| Formula | Symmetry | Case | Theory | Remark | Result |
|---|---|---|---|---|---|
| a-SiO₂ on a-InGaZnO₄ | - | Ga atom (bonded to 3 O at 1.80 to 1.83 Å and 1 F at 1.91 Å; bonded to the added F; 5.8 Å into the amorphous InGaZnO4 from the interface) at an O vacancy with added F (charge +1; 6.4 Å into the amorphous InGaZnO4 from the interface) in a stack | PBEsol ΔSCF on HSE06 geometries | atoms' shifts narrowly missed their lab check; one small model of the interface | Ga 2p chemical shift relative to the same atom in the absence of the defect 0.81 eV; ΔE_B^initial(Ga 2p) vs. the same atom without the defect 0.70 eV; final-state term of ΔE_B(Ga 2p) relative to the same atom in the defect-free model 0.11 eV |
| a-InGaZnO (In:Ga:Zn = 1:1:2) | - | O atom (bonded to 1 In, 1 Ga and 2 Zn at 1.87 to 2.30 Å), melt-quench model no. 7, without defects | HSE06 on r2SCAN geometries | such values missed their lab check; a learned potential made the glass | ¹⁷O quadrupolar coupling constant C_Q -3.32 MHz |
| the second transition state in the aqueous cleavage of the Ge-Si bond of Ge(OH)3-SiH3 (a cluster model of SiGe) by OH⁻ with N(CH3)4⁺ | - | 3 further explicit waters, etchant at 1 mol/L, its parts already together, associative path; at this point: Ge-Si breaks | ωB97M-V/SMD//B3LYP-D4 | - | Ge-Si Wiberg bond order (bond to the leaving group) 0.09; q_IAO(central Ge) 1.74 e; intrinsic atomic orbital (IAO) charge of the departing silicon -0.32 e |
| bare (0001) surface of θ-TaN ending in an Ta layer | - | ordered monolayer of the carboxylic acid C19H38O2 (R-COOH → RCOO* + ½ H2, R = octadecyl), coverage 4.48 molecules nm⁻², 1 per surface cell | r2SCAN+rVV10 on rev-vdW-DF2 geometries | not checked against measurements; the uncoated surface has a lower, rebuilt form; a carboxylate has bent over, and binds through its carbon too | reaction energy per molecule relative to the uncoated surface and gas-phase molecules (negative = favorable) -4.85 eV |
| GaP | - | tellurium–vacancy defect pair (Te(P)–V(Ga)), charge -1, spin 1/2, about Cs symmetry, nucleus: Te with 3 Ga at 2.60 to 2.63 Å, part of the defect, 3.59 Å from the atom with the most spin | DD-PBE0 on HSE06 geometries | rough, as it's sensitive to the k-mesh; the isotropic part lacks core polarization | ¹²⁵Te isotropic hyperfine coupling constant A_iso -37.3 MHz; anisotropic ¹²⁵Te hyperfine constant b (A∥ = a + 2b) -14.8 MHz |
| breaking of the Si-N bond of Si(OSiH₃)(NH₂)₂-NHSiH₃ by a pair of HF in water (silicon oxynitride cluster model) | - | 1 M pre-complexed etchant, +3 explicit H2O, associative route | LC-ωPBE-D3(BJ)/SMD//B3LYP-D4 | this method missed its lab check; probably overstates the barrier, as another protonated group would leave first; another path, with a much lower barrier, may be taken instead; ωB97M-V's Si-N barriers are far below those from measured etch rates | Δ‡G at 25 °C (greatest increase from the reactants or any preceding local minimum) 25.2 kJ/mol; log10 of the per-bond transition state theory rate in s⁻¹ at 25 °C with 1 M preformed etchant complex 8.4 |
| Y transport along the (101̄1)/[12̄10] symmetric tilt grain boundary in hexagonal close-packed Ru | - | - | RPBE | the same calculation in r2SCAN missed its lab check | Y–V pair migration energy along [12̄10] (Ru sites) 2.31 eV; Y–V pair migration energy along [101̄2̄] (Ru sites) 2.98 eV |
| α-cristobalite SiO2(101) with 4.9 single silanols per nm² | - | etch step (*O)SiF3 + HCl(g) + NH3(g) → *OH + NH3(g) + SiClF3(g) (HCl breaking the last Si-O back bond, with NH3 as the proton's relay; once the site has reacted with 2 HF), 1.63 nm² cell | HSE06-D3(BJ)//r2SCAN+rVV10 with a ωB97M-V cluster correction | r2SCAN+rVV10 missed its lab check on barriers; a higher saddle may lie on the way; the saddle covers only a later part of the step | E_TS (relative to separated reactants) -0.31 eV |
| the gas-phase protolysis Ni(CH2CHCH2)2 + HBr → Ni(CH2CHCH2)Br + CH3CHCH2 | - | - | PW6B95-D3(BJ)//ωB97X-D3(BJ) | the same calculation in ωB97M-V missed its lab check on transition metals' reaction enthalpies | Δ_rH(298 K) -41.0 kJ/mol |
| GaN | - | boron–manganese defect pair (B(Ga)–Mn(Ga)), charge 0, spin 2, about C1 symmetry, nucleus: Mn with 4 N at 1.98 to 2.00 Å, part of the defect and with the most spin | DD-PBE0 on HSE06 geometries | transition-metal guests' couplings missed their lab check; the orbital term is left out, and may be large | ⁵⁵Mn Fermi contact parameter -93.0 MHz; axial hyperfine constant b(⁵⁵Mn) (A∥ = A_iso + 2b) 17.0 MHz |
| one O atom on free-standing monolayer 1H-MoS2 with two S vacancies, one in each face and as close as they can be | - | - | r2SCAN+rVV10 | bonds of the sheet break open; only between two bound sites, not for getting free; assumes that the spin changes freely; leaving the opening costs more | ΔZPE of the barrier for passing through the sheet, from the landing site -0.02 eV |
| the reaction SiF3CH3* → CH3* + SiF3* on Ni/Si-terminated NiSi(010) (axes b < a < c) | - | - | harmonic transition-state theory on r2SCAN+rVV10//rev-vdW-DF2 | the same calculation in rev-vdW-DF2 missed its lab check on barriers; only an estimate, as no saddle converged | log10(k_1/s⁻¹), forward step, T = 200 °C 1.9; log10(k_1/s⁻¹), forward step, T = 300 °C 3.5; log10(k_1/s⁻¹), forward step, T = 400 °C 4.6; log10 of the reverse rate coefficient in s⁻¹ per surface site at 300 °C, for unit coverages of the reacting species -3.2; log10 of the reactive sticking probability at 300 °C -9.3 |
| alpha-Al2O3 | R-3c | N on O's site next to Zn on Al's site, in its lowest form at each charge | HSE06 | not checked against measurements | relaxation volume in charge state -1 with the Fermi level at the valence band maximum 7.9 Å^3; V_rel (q = -1, E_F = CBM) -0.4 Å^3 |
| amorphous In-Ga-O with In:Ga = 1:1 | - | O atom (bonded to 3 In and 1 Ga; to 2 In and 1 Ga without the defect; 3.79 Å from the defect) at an O vacancy (charge 0; the missing O was bonded to 3 In and 1 Ga; nearest metals In at 1.6 Å, In at 2.0 Å, Ga at 2.4 Å, In at 2.4 Å and In at 3.7 Å) | HSE06 on r2SCAN geometries | such values missed their lab check; a learned potential made the glass | ¹⁷O quadrupolar coupling constant C_Q -2.85 MHz |
| the aqueous equilibrium [Ru(C3H4N2)(H2O)5]²⁺ + C3H4N2 ⇌ [Ru(C3H4N2)2(H2O)4]²⁺ + H2O | - | ligand, in any protonation state: pyrazole | PBE0-D3(BJ)/SMD//B3LYP-D4 with 12 explicit outer waters | the same calculation in ωB97M-V/SMD missed its lab check; the method's mean absolute error on like measurements is 3.3 log units | decadic logarithm of the complexation constant at 25 °C 8.1 |
| Rh at the Σ13 (510)[001] symmetric tilt grain boundary in bcc Mo | - | substituting for Mo 2.2 Å from the boundary plane, one solute atom per 0.76 nm² | r2SCAN | this method missed its lab check | segregation energy ΔE_seg from a bulk Mo substitutional site (negative if bound) -0.66 eV |